HSE06 with r2SCAN's spin-orbit shift run on CdCl2 on MgPSe3 finished: calculated E_g(MgPSe3) = 3.04 eV, calculated E_g(CdCl2) = 5.39 eV
HSE06 with r2SCAN's spin-orbit shift run on 1L-PtTeS/1L-WSeTe (remark: unreliable, as it has next to no gap) finished: calculated E_g(WSeTe) = 1.49 eV, calculated E_g(PtTeS) = 1.23 eV
HSE06 with r2SCAN's spin-orbit shift run on 1L-Mo0.25W0.75Te2/1L-MoTe2 finished: calculated E_g(MoTe2) = 1.37 eV, calculated E_g(Mo0.25W0.75Te2) = 1.22 eV
HSE06 with r2SCAN's spin-orbit shift run on BN on BiITe finished: calculated E_g(BiITe) = 1.17 eV, calculated E_g(BN) = 5.65 eV
HSE06 with r2SCAN's spin-orbit shift run on 1L-ScOBr/1L-ZrSeS finished: calculated E_g(ZrSeS) = 1.38 eV, calculated E_g(ScOBr) = 4.83 eV
HSE06 with r2SCAN's spin-orbit shift run on 1L-MgI2/1L-WSSe finished: calculated E_g(WSSe) = 1.90 eV, calculated E_g(MgI2) = 4.25 eV
HSE06 with r2SCAN's spin-orbit shift run on 1L-PbBi2Te4/1L-ZrNCl finished: calculated E_g(ZrNCl) = 2.88 eV
HSE06 with r2SCAN's spin-orbit shift run on 1L-PtS2/1L-ZrS3 finished: calculated E_g(ZrS3) = 2.01 eV, calculated E_g(PtS2) = 2.62 eV